Crystal  Space group  Method  Remark  Result
orthorhombic Cr-Mn compound CrMn  #74  r2SCAN  may be wrong, to judge by measurements  Néel point 2030 K; mean-field ordering temperature 2830 K; θ$_{CW}$ -4480 K; total magnon bandwidth W$_{mag}$ 621 meV; largest spin-wave velocity 100 km s⁻¹
Pt2GaGe  P21/m  r2SCAN  -  mean Bader charge on platinum atoms -0.73 e; mean Bader charge on gallium atoms 0.79 e; mean Bader charge on germanium atoms 0.67 e